monoclinic ScNaS2O8 (space group C2/m, no. 12) | MACE-MPA-0 (machine-learned potential) | lowest optical phonon at the zone centre (negative if imaginary): 47.19 cm⁻¹
trigonal RuRh2Al3 (space group P-3m1, no. 164) | SevenNet-l3i5 (machine-learned potential) | lowest optical phonon at the zone centre (negative if imaginary): 156.6 cm⁻¹
rhombohedral BaZnC2O6 (space group R-3m, no. 166) | MACE-MPA-0 (machine-learned potential) | lowest optical phonon at the zone centre (negative if imaginary): -97.70 cm⁻¹
tetragonal Fe4Ir2GaSi (space group P-4m2, no. 115) | GGA-PBEsol | lowest optical phonon at the zone centre (negative if imaginary): 77.68 cm⁻¹
cubic C12O12Ru4S4 (space group I-43m, no. 217), at p = 3 GPa | rVV10 | lowest optical phonon at the zone centre (negative if imaginary): 79.76 cm⁻¹
cubic palladium monotelluride (PdTe) (space group Fm-3m, no. 225), +1% (001) biaxial strain | PET-OMat-S (machine-learned potential) | lowest optical phonon at the zone centre (negative if imaginary): 114.6 cm⁻¹
Lu3TiSn2N2 (space group P3m1) | GGA-PBEsol | lowest optical phonon at the zone centre (negative if imaginary): 50.25 cm⁻¹
NaNbTe2 (space group P-6m2) | vdW-DF-cx | lowest optical phonon at the zone centre (negative if imaginary): 114.1 cm⁻¹
hexagonal Na2NbVS4 (space group P-6m2, no. 187) | DFT-LDA | lowest optical phonon at the zone centre (negative if imaginary): 61.90 cm⁻¹
monoclinic Cu2SiSeS2 (space group Cc, no. 9) | GGA-PBEsol | lowest optical phonon at the zone centre (negative if imaginary): 62.59 cm⁻¹
Ni3AuIn2 (space group P6/mmm) | PET-OMat-S (machine-learned potential) | lowest optical phonon at the zone centre (negative if imaginary): 32.95 cm⁻¹
orthorhombic AgSbSe (space group Pnma, no. 62) | PET-OMat-S (machine-learned potential) | lowest optical phonon at the zone centre (negative if imaginary): 14.14 cm⁻¹
orthorhombic Y2WCo2 (space group Immm, no. 71) | PET-OMat-S (machine-learned potential) | lowest optical phonon at the zone centre (negative if imaginary): 111.0 cm⁻¹
hcp elemental magnesium | EAM (force field) | lowest optical phonon at the zone centre (negative if imaginary): 131.4 cm⁻¹
tetragonal MnFeCo3Ni3 (space group P4mm, no. 99) | PET-OMat-S (machine-learned potential) | lowest optical phonon at the zone centre (negative if imaginary): 148.0 cm⁻¹
tetragonal In3P2Sb (space group I4/mmm, no. 139) | GGA-PBEsol | lowest optical phonon at the zone centre (negative if imaginary): 18.74 cm⁻¹
monoclinic TiSi2O6 (space group C2, no. 5) | GGA-PBEsol | lowest optical phonon at the zone centre (negative if imaginary): 74.77 cm⁻¹ | mean electronic relative permittivity: 2.886 | long-wavelength refractive index (mean over directions): 1.699
orthorhombic SrCaAsN (space group Cmcm, no. 63) | SevenNet-l3i5 (machine-learned potential) | lowest optical phonon at the zone centre (negative if imaginary): -66.55 cm⁻¹
C10H6O6 (space group C2/c), at 1 GPa | PET-OMAD-S+D3(BJ) (machine-learned potential) | lowest optical phonon at the zone centre (negative if imaginary): 62.39 cm⁻¹
rhombohedral Ca2CoPt3 (space group R-3m, no. 166) | MACE-MPA-0 (machine-learned potential) (remark: not the ground state) | lowest optical phonon at the zone centre (negative if imaginary): 76.15 cm⁻¹
triclinic C12H14N4O6Zn (space group P-1, no. 2), at p = 2 GPa | PET-OMAD-S+D3(BJ) (machine-learned potential) | lowest optical phonon at the zone centre (negative if imaginary): 45.49 cm⁻¹
MgVSbO6 (space group Cm) | PET-OMat-S (machine-learned potential) | lowest optical phonon at the zone centre (negative if imaginary): 72.76 cm⁻¹
Rb2SnSeTe (space group P21/m) | PET-OMat-S (machine-learned potential) | lowest optical phonon at the zone centre (negative if imaginary): 27.72 cm⁻¹
MgZnSSe (space group R3m), +2% biaxial strain in the (10-10) plane, other dimensions held | GGA-PBEsol | lowest optical phonon at the zone centre (negative if imaginary): 71.18 cm⁻¹
tetragonal NaGaGeO4 (space group I-4, no. 82) | PBEsol+D3(BJ) (remark: doubtful: it relaxed to a cell whose proportions differ from the given one's by over 8%) | lowest optical phonon at the zone centre (negative if imaginary): 152.7 cm⁻¹
Sn7Ge5Si2 (space group Cm) | PET-MAD-S 1.6 (machine-learned potential) | lowest optical phonon at the zone centre (negative if imaginary): 39.55 cm⁻¹
NaLi2AcP2 (space group P-3m1) | GGA-PBEsol | lowest optical phonon at the zone centre (negative if imaginary): 101.1 cm⁻¹ | onset of strong absorption (10 per μm): 1.425 eV | reflectance at 589 nm: 37.75 % | refractive index at 589 nm: 3.701 | extinction coefficient at 589 nm: 1.297 | refractive index at 193 nm: 1.099
tetragonal SrTiSb (space group I4/mmm, no. 139) | SevenNet-l3i5 (machine-learned potential) (remark: doubtful: it relaxed to a cell whose proportions differ from the given one's by over 8%) | lowest optical phonon at the zone centre (negative if imaginary): 63.87 cm⁻¹
TaCu3Al2 (space group P63/mmc) | GGA-PBEsol | lowest optical phonon at the zone centre (negative if imaginary): 51.63 cm⁻¹
monoclinic Cs2KInH4 (space group Cm, no. 8) | GGA-PBEsol | lowest optical phonon at the zone centre (negative if imaginary): -69.61 cm⁻¹
orthorhombic Mn4FeCo3 (space group Pmmm, no. 47) | SevenNet-l3i5 (machine-learned potential) | lowest optical phonon at the zone centre (negative if imaginary): -101.8 cm⁻¹
CuAu-ordered GaP0.5As0.5 (space group P-4m2, no. 115) | r²SCAN | lowest optical phonon at the zone centre (negative if imaginary): 100.9 cm⁻¹